Simulation summary

| Compound | Symmetry | Case | Functional | Remark | Result |
|---|---|---|---|---|---|
| Al | Fm3̄m | (111) cleavage through a layer of interstitial H, 14.52 H atoms/nm² (1 per primitive in-plane cell), charge-neutral supercell, cleaved between atomic layers 2.30 Å apart | r2SCAN | not checked against measurements; the guests by themselves already part the crystal | relaxed work of separation W_sep (both surfaces combined) 1.054 J/m^2 |
| Cu | Fm-3m | cleavage on the (111) plane, cut between atomic planes 2.06 Å apart | PBEsol on rescaled r2SCAN geometries | not checked against measurements | relaxed cleavage energy (sum over both faces, 1×1 cell) 3.29 J/m^2; ideal work of separation W_sep to create two unrelaxed surfaces 3.29 J/m^2; σ_max of the rigid traction–separation curve (estimated at the r²SCAN peak position) 23.7 GPa |
| Co | P6₃/mmc | (0001) cleavage through a layer of interstitial H, 1 H per 3 primitive in-plane unit cells (planar density 6.37 × 10¹⁴ cm⁻²), electrically neutral cell, fracture plane between layers initially 1.98 Å apart | PBEsol | not checked against measurements | relaxed work of separation W_sep (both surfaces combined) 4.43 J/m^2 |
| AlNi | Pm3̄m | decohesion between adjacent (211) planes, stepped cleavage surface, 4.95 Å × 8.09 Å surface cell | r2SCAN+rVV10 on r2SCAN geometries | not checked against measurements | relaxed cleavage energy (sum over both faces, most stable structure found in r2SCAN) 4.66 J/m^2 |